DFT results

Within HISS, V_O in a-In-Ga-Zn-O (In:Ga:Zn = 3:1:2) (168-atom supercell, sample 3) (remark: a learned potential made the glass; not checked against measurements; corrected for the glass's own relaxation) is found to have an effective long-range hopping barrier with the deepest site as energy zero, charge +2 of 1.59 eV. Within HSE, interstitial H in a non-crystalline In-Ga-Mg mixed oxide (In:Ga:Mg = 1:1:1 by moles of metal) (154-atom supercell, sample 4) (remark: a learned potential made the glass; the activation energy is too high, to judge by measurements on In-Ga-Zn oxides) is found to have an effective long-range hopping barrier with the deepest site as energy zero, charge +1 of 1.45 eV.